First-principles data

Within harmonic transition-state theory on rev-vdW-DF2, the reaction Ti(Cp)* → Ti* + (Cp)* on Si-terminated C54-TiSi2(111) (remark: this method missed its lab check on barriers) is found to have a log10(k$_f$/s⁻¹) at 200 °C of -11.3, a log10(k$_f$/s⁻¹) at 300 °C of -7.1 and a log10(k$_f$/s⁻¹) at 400 °C of -4.1. Within PBEsol on rescaled r2SCAN geometries, a substrate-free layer, 2.35 nm thick, parallel to the (10$\bar{1}$0) plane of Ru [No. 194] (20 atomic layers, both faces Ru-terminated and cut 0.78 Å above the next layer, 300 K, current along [0001]) (remark: not checked against measurements; functionals differ widely on its moments) is found to have a Sharvin conductance per unit width with E$_F$ shifted by -0.2 eV of 36.5 G₀/nm, a Sharvin conductance per unit width with E$_F$ shifted by -0.1 eV of 35.4 G₀/nm, a Sharvin conductance per unit width with E$_F$ shifted by +0.1 eV of 33.8 G₀/nm and a Sharvin conductance per unit width with E$_F$ shifted by +0.2 eV of 35.2 G₀/nm. the gas-phase formation of NbClF₄ and AlCl₂F from NbF₅ and AlCl₃ via ligand exchange was studied in ωB97M-V//ωB97X-D3(BJ) (remark: not checked against measurements), where its 298 K reaction enthalpy equals 7.5 kJ/mol, its ΔG$_r$ at 1 bar and 100 °C equals 1.3 kJ/mol, its ΔG$_r$ at 1 bar and 200 °C equals -0.3 kJ/mol, its ΔG$_r$ at 1 bar and 300 °C equals -1.8 kJ/mol and its ΔG$_r$ at 1 bar and 400 °C equals -3.4 kJ/mol. an isolated neutral F–La atom pair (lowest electronic state found, relative to the separate atoms) was studied in scalar-relativistic LDA (remark: not checked against measurements), where its interatomic potential energy U(r) at r = 1.2 Å equals 18.24 eV, its interatomic potential energy U(r) at r = 1.3 Å equals 8.050 eV, its interatomic potential energy U(r) at r = 1.4 Å equals 1.678 eV, its interatomic potential energy U(r) at r = 1.5 Å equals -2.406 eV and its interatomic potential energy U(r) at r = 1.6 Å equals -5.018 eV. gaseous Ru(C2Me2)(CO)4⁻ (doublet, in loosely held pieces, anion of: (2-butyne)tetracarbonylruthenium) was studied in ωB97X-D3(BJ), where its Hirshfeld charge on Ru equals 0.07 e and its net Hirshfeld spin population at the Ru site equals 0.34. Within transition-state theory on optB88-vdW//r2SCAN+rVV10 (no better than guessing on published processes), the initial uptake of MoOF4 with no inhibitor on surface pair a-Si$_3$N$_4$ (NH$_2$ at 4.3 nm⁻², NH at 4.3 nm⁻²) versus a-SiO$_2$ (OH at 4.1 nm⁻²) (precursor at 10 Pa) (remark: r2SCAN+rVV10 missed its lab check on sticking probabilities; first steps on ideal surfaces, not a film's selectivity; one patch of a glass that a learned potential made; the slab has a lower form; this approach missed its lab check on selectivity) is found to have a lg of the rate of uptake on Si$_3$N$_4$ divided by the rate of uptake on SiO$_2$, T = 250 °C of 0.1, a lg of the rate of uptake on Si$_3$N$_4$ divided by the rate of uptake on SiO$_2$, T = 400 °C of 0.8 and a lg of the rate of uptake on Si$_3$N$_4$ divided by the rate of uptake on SiO$_2$, T = 550 °C of 1.4. cyclo[CH(Si)CHCHCHCH] adsorbed on Ni/Si-terminated NiSi(111) was studied in optB88-vdW//rev-vdW-DF2 (remark: the same calculation in rev-vdW-DF2 missed its lab check), where its reaction energy to form it from the gases SiH$_4$, CH$_4$ and H$_2$ equals 4.32 eV. Within r2SCAN+rVV10, Mo(NMe2)4 adsorbed on Si(100)-(2×1), with one H on each dimer atom (coverage 0.85 per nm², intact) (remark: the gap nearly closes, so it's sensitive to the cell and method) is found to have a deformation energy of the substrate of 0.01 eV, an E(adsorbate in adsorbed geometry) − E(relaxed free adsorbate) of 0.03 eV, a ΔE$_{int}$ of the deformed adsorbate and slab of -0.72 eV and a nonlocal dispersion contribution to the adsorption energy of -0.56 eV. Within LAK on r2SCAN geometries, a Zn atom (bonded to 4 O; 3.13 Å from the defect) at an O vacancy (charge +2; the missing O was bonded to 2 In and 2 Zn; nearest metals Zn at 1.7 Å, In at 2.6 Å, Ga at 3.0 Å, Zn at 3.1 Å and Zn at 3.2 Å) in amorphous In-Ga-Zn oxide (In:Ga:Zn = 1:1:2) (remark: such values missed their lab check; a learned potential made the glass; includes a lasting rearrangement of the glass) is found to have a ⁶⁷Zn quadrupolar coupling constant C_Q of 23.3 MHz. Hf$_{0.5}$Zr$_{0.5}$O$_2$ in the tetragonal P42/nmc structure with Al replacing 12.5% of the cations, charge-balanced by vacancies on 3.12% of the O sites (stress-free, one quasi-random Hf14Zr14Al4O62 cell) was studied in r²SCAN (remark: not checked against measurements; the tetragonal cell is distorted, and is tetragonal only on average), where its pseudocubic lattice parameter, shortest axis equals 5.042 angstrom, its median of the three pseudocubic lattice parameters equals 5.070 angstrom and its length of the longest pseudocubic cell edge equals 5.156 angstrom. a self-supporting (001)-cut sheet of tetragonal anatase (I41/amd) TiO$_2$ made up of 6 layers of cations (2×2 cell, with 1 H2O taken up on each face per 57 Å² cell) was studied in LDA on r2SCAN+rVV10 geometries (remark: not checked against measurements; sensitive to the arrangement of H), where its size of the vacuum-level shift from one face to the other equals 0.00 eV. GeNV$_3$ [No. 63] (r2SCAN structure, axes a < c < b) was studied in PBEsol + Boltzmann transport with a constant relaxation time (remark: the same calculation in r2SCAN missed its lab check on Hall coefficients for a constant mean free path; a lower, magnetic state may exist; a component's sign depends on the scattering that is assumed), where its normal Hall coefficient at 295 K (low field along a, negative for n-type conduction) equals -0.823 ×10⁻¹⁰ m³/C, its initial slope dρ_H/dB of the ordinary Hall resistivity for B ∥ b at 295 K (negative if electron-like) equals -1.44 ×10⁻¹⁰ m³/C, its 295 K low-field ordinary Hall coefficient (B along c, electrons negative, holes positive) equals -4.77 ×10⁻¹⁰ m³/C and its direction-averaged ordinary low-field Hall coefficient R$_H$ at 295 K (negative for electrons) equals -2.34 ×10⁻¹⁰ m³/C. An In atom (bonded to 5 O; 2.72 Å from the defect) at an O vacancy (charge 0; the missing O was bonded to 3 In and 1 Zn; nearest metals In at 1.4 Å, In at 2.0 Å, In at 2.7 Å, Zn at 2.7 Å and Ga at 3.1 Å) in non-crystalline InGaZnO$_4$ formed by cooling at 3 kelvin per picosecond was studied in LAK on r2SCAN geometries (remark: such values missed their lab check, which had only other elements; a learned potential made the glass; it may ionize in a larger cell), where its C_Q(¹¹⁵In) equals 193 MHz. the gas-phase reaction Cu(OEt) → CuH + MeCHO was studied in ωB97M-V//PBE0-D3(BJ) (remark: not checked against measurements), where its H$_{TS}$ − H$_{reactants}$ at 298 K, single step equals 98.2 kJ/mol, its ΔG^‡ for one step at 298 K, 1 bar equals 100 kJ/mol, its ΔG^‡ for one step at 500 K, 1 bar equals 101 kJ/mol and its ΔG^‡ for one step at 700 K, 1 bar equals 101 kJ/mol. C2H2 adsorbed on Ir(111), with a quarter layer of O in fcc hollows (2×2) (coverage 0.98 per nm², intact) was studied in r2SCAN+rVV10 (remark: a bond of the surface opens), where its shortest interfacial C-Ir bond, adsorbate C to substrate Ir equals 2.11 angstrom, its shortest interfacial C-O bond, adsorbate C to substrate O equals 1.26 angstrom, its largest C-C bond length change upon adsorption equals 0.226 angstrom and its largest change in carbon-hydrogen bond length on adsorption equals 0.035 angstrom. Within r²SCAN, N adatom on fcc Cu(100), one per surface cell (102 Å² surface cell) (remark: not checked against measurements) is found to have a fraction of reflected electrons with conserved in-plane wavevector of 0.45 and an interband reflection fraction for electrons of 0.00. Within r2SCAN+rVV10, a vacancy of Hf beside a vacancy of S in free-standing monolayer 1T-HfS2 is found to have a lowest-energy charge state for a mid-gap Fermi level of 0.00 e. The reaction C6H5S* + H* → PhSH at a full inhibitor layer of benzenethiol (bound by PhSH + OH* → C6H5S* + H2O; 2.7 per nm²) on amorphous Al2O3 with 7.2 OH per nm² (1.11 nm² cell) was studied in r2SCAN+rVV10 (remark: this method missed its lab check on layers' densities and losses; one patch of a glass that a learned potential made; other bonds change too; the reference surface relaxed to a lower form; the slab has a lower form), where its reaction energy to the separated products equals 0.65 eV and its byproduct desorption energy, E$_{des}$ equals 0.78 eV. Within r²SCAN, H at the Σ9 (114)[1-10] symmetric tilt grain boundary in bcc Mo (one solute atom per 0.84 nm²) (remark: this method missed its lab check) is found to have a segregation energy from interstitial solution in bulk molybdenum to the energetically most favourable site (negative if bound) of -0.89 eV. Within r2SCAN+rVV10, a vacuum-separated HfO$_2$ ($\bar{1}$01) slab containing 8 cation layers and constructed from the monoclinic structure (space group P21/c) (with 3 × (O replaced by NH) on each face per 35 Å² cell) (remark: not checked against measurements) is found to have an average bond distance in metal layer 1 counting inward from the surface (mean of top and bottom) of 2.125 angstrom, an average bond distance in metal layer 2 counting inward from the surface (mean of top and bottom) of 2.143 angstrom, an average bond distance in metal layer 3 counting inward from the surface (mean of top and bottom) of 2.142 angstrom and an average bond distance in metal layer 4 counting inward from the surface (mean of top and bottom) of 2.126 angstrom. Within HISS, an As vacancy defect complexed with a Si atom occupying a Ga lattice site (v$_{\mathrm{As}}$–Si$_{\mathrm{Ga}}$) in AsGa (net spin 0 μB at charge +2 and 1 μB at charge +1, in a metastable form at charge +2) (remark: one charge is never the lowest (negative U); the pair isn't bound at some charges; this method missed its lab check) is found to have a (2+/1+) thermodynamic transition level above the valence band edge of 0.98 eV and a (2+/1+) thermodynamic transition level below the conduction band edge of 0.74 eV. Si on the W site at the (103)[010] symmetric tilt grain boundary in C11b WSi$_2$ (one antisite atom per 1.00 nm²) was studied in GGA-PBEsol (remark: not checked against measurements), where its embrittling potency per antisite atom in the Rice-Wang model, in the sign convention negative = embrittler and positive = cohesion enhancer, for the most stable site on either fracture surface equals -2.94 eV. Within ωB97M-V//PBE0-D3(BJ), the gas-phase reaction Mo(OMe)5 → Mo(OMe)4 + OMe (remark: not checked against measurements; a ground state's spin is unsure) is found to have a reaction enthalpy for bond cleavage at 298 K of 288.3 kJ/mol, a reaction Gibbs energy, Δ$_r$G, at T = 298 K and p = 1 bar of 240 kJ/mol, a reaction Gibbs energy, Δ$_r$G, at T = 500 K and p = 1 bar of 208 kJ/mol and a reaction Gibbs energy, Δ$_r$G, at T = 700 K and p = 1 bar of 178 kJ/mol. Within r2SCAN+rVV10, lone Mo atom on a substrate-free pristine 1H-MoS$_2$ single layer (at the transition state for passing through) (remark: the saddle is unconfirmed) is found to have an out-of-plane distance from the center plane of the sheet of 0.02 angstrom, a Bader partial charge of molybdenum of 1.09 e, a μ_Mo (Hirshfeld) of 0.04 μB, a M$_{tot}$ of 2 μB, a shortest Mo-Mo distance of 2.39 angstrom and a shortest molybdenum–sulfur distance of 2.40 angstrom.